Computed values

When the point defect B_Si in 3C-carborundum (global-minimum configuration found for each charge state) is calculated with DFT-HSE06 (remark: not checked against measurements), the change in defect formation energy at -1.5% volumetric strain under hydrostatic deformation, charge state 0 is -96 meV, the change in defect formation energy at +1.5% volumetric strain under hydrostatic deformation, charge state 0 is 86 meV, the E_f(ε) − E_f(0) for charge state q = 0, biaxial strain ε = -2% in the (001) plane, most favorable orientation is -200 meV, the E_f(ε) − E_f(0) for charge state q = 0, biaxial strain ε = +2% in the (001) plane, most favorable orientation is 131 meV, the formation enthalpy change of the defect in charge state 0 with uniaxial loading along [110] to -1% strain, preferred orientation is -63 meV and the formation enthalpy change of the defect in charge state 0 with uniaxial loading along [110] to +1% strain, preferred orientation is 14 meV.
When the gas-phase dissociation Ru(allyl)Br(CO)2⁻ → RuBr(CO)2 + allyl⁻ is calculated with ωB97M-V//ωB97X-D3(BJ) (remark: not checked against measurements), the ΔE of dissociation at 0 K is 3.84 eV.
We ran ωB97M-V//ωB97X-D3(BJ) on the gas-phase dissociation GaH2(NHMe)⁺ → GaH2⁺ + NHMe (remark: not checked against measurements) and found that its ΔE of dissociation at 0 K is 2.24 eV.
When 7 F atoms per nm² between two MnP-type NiSi(010) crystals (bottom layer named first, in-plane close-packed directions parallel) is calculated with DFT-r2SCAN (remark: an idealized interface; a lower structure may exist), the average Bader charge per F atom in the interlayer is -0.90 e, the d_min(F-Si) is 1.61 angstrom and the d_min(F-Ni) is 2.03 angstrom.
When the reaction Si-C + HF → Si-F + H-C of one molecule with one Si-C bond in amorphous silicon oxycarbide with 9% C and no H (modelled as Si42C10O64) (at one 1.89 Å bond picked as typical, with the attacked Si bonded to 3 O and 1 C, and the leaving C to 4 Si at angles of 107°, 114° and 117° to the bond) is calculated with PBE0-D3(BJ) on r2SCAN+rVV10 geometries (remark: the glass is a bond-switching model), the calculated Γ-point band gap of the cell before the molecule is introduced is 7.16 eV, the calculated Γ-point band gap of the supercell in the pre-reaction complex is 7.17 eV, the calculated gamma-point energy gap of the simulation cell at the TS geometry is 7.14 eV and the calculated zone-center band gap of the reacted supercell is 7.26 eV.
When an O vacancy with added N near the interface of amorphous HfO2 on amorphous In3GaZn2O8 (0.5 Å into the amorphous In3GaZn2O8 from interface 2) is calculated with DFT-HSE06 (remark: one site in one model; this method missed its lab check), the isotropic HFCC (14N) of the atom with the largest spin population, charge state 0 is 28.4 MHz.
When an inhibitor layer of ethanol (bound by EtOH → C2H5O* + H*) on bare C54-TiSi2(001) (1.57 nm² cell) is calculated with r2SCAN+rVV10 (remark: this method missed its lab check on layers' densities and losses; the slab has a lower form), the reaction energy per added molecule from 3.8 to 4.5 per nm² is -1.50 eV, the reaction energy per added molecule from 4.5 to 5.1 per nm² is -1.07 eV and the reaction energy per added molecule from 5.1 to 5.7 per nm² is -0.72 eV.
We ran r2SCAN with HSE06 band edges on a vanadium dopant on a Be site in wurtzite beryllium monoxide (No. 186) (under the most favourable growth conditions for the dopant, Δμ_V = -0.08 eV and Δμ_Be = -1.49 eV relative to the elemental phases) (remark: an unsure finite-size correction; not checked against measurements) and found that its formation energy at the VBM for charge state +3 is -5.44 eV, its formation energy at the VBM for charge state -3 is 28.98 eV and its formation energy at the VBM for charge state -4 is 39.22 eV.
When the etch step (*O)3Si(OH) + HCl(g) → (*O)3SiCl + H2O(g) (HCl replacing OH) on amorphous SiO₂ surface with 1.4 free OH/nm² (initial d(Si-O) = 1.62, 1.63, 1.65, 1.66 Å at the reacting Si, 1.62 Å bond broken, cell area 1.45 nm²) is calculated with RPBE//r2SCAN+rVV10 (remark: not checked against measurements; one patch of a glass that a learned potential made; one site of one small amorphous model; the surface is metastable, as it has a lower form), the E_ads = E(surface + reactant) − E(surface) − E(reactant) is -0.01 eV, the energy of the separated products relative to the separated reactants is 0.10 eV, the reaction energy before product desorption (relative to isolated reactants) is 0.75 eV and the E_des of the gaseous product is -0.66 eV.
We ran transition-state theory on r2SCAN-D4//PBE0-D3(BJ) on the gas-phase reaction ZrCl3(NEt2) → ZrHCl3 + EtN=CHMe (remark: not checked against measurements; the saddle lies below the separated products) and found that its log10 k∞ (s⁻¹) at 200 °C is -5.3, its log10 k∞ (s⁻¹) at 300 °C is -2.0 and its log10 k∞ (s⁻¹) at 400 °C is 0.3.
We ran PBE0-D3(BJ)//ωB97X-D3(BJ) on the gas-phase dissociation CH2FCHF → CHF=CHF + H (parent molecule: 1,2-difluoroethyl radical) (remark: not checked against measurements) and found that its ΔE_diss(0 K) is 1.70 eV.
When rhombohedral strontium silver antimonide SrAg₄Sb₂ (No. 166) (geometry optimized at the r²SCAN level) is calculated with PBEsol + Boltzmann transport with a constant mean free path (remark: the same calculation in r2SCAN missed its lab check; the mean Hall coefficient's sign depends on the scattering that is assumed), the apparent charge-carrier density from the modulus of the mean Hall constant at 295 K is 0.552 ×10²² cm⁻³ and the Hall mobility μ_H at 295 K per nanometer of mean free path is 2.28 cm² V⁻¹ s⁻¹.
When pseudomorphic Pd on Os(0001) (3 monolayers) is calculated with r2SCAN+rVV10, the work function is 5.37 eV, the shortest adlayer–Os(substrate) interatomic distance, first adlayer is 2.72 angstrom, the first-layer Bader charge per atom is -0.05 e, the absolute Hirshfeld spin moment per atom of the top layer is 0.00 Bohr magnetons and the d-band center (ε_d) of the topmost layer relative to E_F is -1.83 eV.
We ran r2SCAN+rVV10 on a free-standing ZrO₂ slab (parent phase: polar orthorhombic Pca21, orientation: (111), cation layers: 5) (polar axis ∥ c, surface O-to-F exchange (2 F per O) at a coverage of 4 exchanged O per 46 Å² on each face) (remark: not checked against measurements) and found that its CN_eff (cation layer 1 from the polarization's positive face) is 6.7, its CN_eff (cation layer 2 from the polarization's positive face) is 6.5, its CN_eff (cation layer 3 from the polarization's positive face) is 6.4, its CN_eff (cation layer 4 from the polarization's positive face) is 6.2 and its CN_eff (cation layer 5 from the polarization's positive face) is 6.6.
We ran r2SCAN on r2SCAN+rVV10 geometries on a surface Ru atom (bonded to 9 Ru, and to Ti of the adsorbate; level with the adsorbate-free surface's top heavy atom) beside the adsorbed product of the step TiCl4 → TiCl3* + Cl* on adsorbate-free Ru (0001) facet (at a coverage of 0.99/nm²) (remark: the product may have lower forms) and found that its Bader effective charge of ruthenium in the ground state is -0.34 e and its Ru Bader charge (core-hole state, incl. hole charge) is -0.59 e.
We ran TASK on r2SCAN+rVV10 geometries on an MFM capacitor at V = 0 (film: Pca21 Hf₀.₅Zr₀.₅O₂ (001), both electrodes: W (110)) (8 cation planes thick, ordered alloy, bcc W strained to fit the film, abrupt single-domain model, polarization counted from cubic fluorite, with 1/2 O removed and 1/2 F added for each outermost cation at its top interface, polarized away from the top interface) (remark: not checked against measurements) and found that its electric field in the film perpendicular to the interfaces (positive in the polarisation direction) is 3.2 MV/cm.